DFT results

Crystal, Space group, Case, Theory, Remark, Result
AgAs3O8(001), No. 12, "outermost layer half a plane of Ag, subsurface O, from the bulk band edges", HSE06, -, electron affinity 4.5 eV
stannite Cu2HgGeTe4, I-42m, "(001) surface, ending in half a plane of Cu over 2 Te", r²SCAN+rVV10, -, surface energy 0.5 J/m²
P2Pd3S8, No. 164, "As(S) defect, 6i site at (0.18, 0.82, 0.19), under the growth conditions most favorable for the defect", r²SCAN+rVV10 with HSE06 band edges, -, formation energy with Fermi level in mid gap 1.38 eV
Cl4ErH2Pr, No. 187, "V(Cl) defect, 2h (1/3, 2/3, z) site with z = 0.37", r²SCAN+rVV10 with HSE06 band edges, further charges may be stable; 4f levels left out, transition level above valence band (+1/0) 3.32 eV; transition level below conduction band (+1/0) 1.68 eV; transition level above valence band (0/-1) 4.66 eV; transition level below conduction band (0/-1) 0.34 eV
Ga2O4Sr, No. 4, "N(O) defect, at (0.43, 0.17, 0.26), Wyckoff 2a", r²SCAN with HSE06 band edges, -, transition level above valence band (+1/0) 1.05 eV; transition level below conduction band (+1/0) 3.76 eV; transition level above valence band (0/-1) 2.70 eV; transition level below conduction band (0/-1) 2.10 eV
CdCsH5Rb2, No. 140, Ba(Cs) defect, r²SCAN with HSE06 band edges, -, unpaired electrons (charge +1) 0.00; unpaired electrons (charge 0) 1
LaMg2Ni(100), No. 63, "outermost layer LaMg2Ni, subsurface LaMg2Ni", r²SCAN, -, outer atoms move out from slab middle (Ni) -0.35 Å; outer atoms move out from slab middle (La) -0.09 Å; outer atoms move out from slab middle (Mg) 0.03 Å
tetragonal BFe3(110), No. 82, "outermost layer Fe, subsurface Fe and FeB", r²SCAN, -, tensile surface stress averaged over directions 2.2 N/m
C3Sc4(100), No. 220, "outermost layer half a plane of C, subsurface 2 Sc", r²SCAN, -, work function 2.5 eV
HfO4Zr, No. 7, "(Sc(Hf)–H(i)) defect complex, ordered mixed crystal", PBE0, -, transition level above valence band (+1/0) 0.92 eV; transition level above valence band (0/-2) 4.61 eV
AgMgO4V, No. 62, Mg(V) defect, r²SCAN with HSE06 band edges, further charges may be stable, emission width at 300 K (hole capture at charge -2) 0.44 eV
GaLa3OS5(101), No. 62, "outermost layer LaGaS2, subsurface S, from the bulk band edges", HSE06, -, ionization potential 6.2 eV
scheelite-type BaO4W(101), No. 88, "outermost layer Ba, subsurface O", r²SCAN, -, outer atoms move out from slab middle (Ba) -0.24 Å
Al4Sb3As, P-43m, "As and Sb on each other's sites, charge: 0", r²SCAN+rVV10, -, energy to exchange two nearby atoms -0.13 eV
TiAs2O7, C2/c, As on Ti's site, r²SCAN with HSE06 band edges, further charges may be stable, transition level above valence band (+1/-1) 3.27 eV; transition level below conduction band (+1/-1) 1.31 eV
MnSnO3, R3c, -, r²SCAN+U, -, energy above hull 14 meV/atom; density 6.23 g/cm³; formation energy with spin-orbit coupling -1.964 eV/atom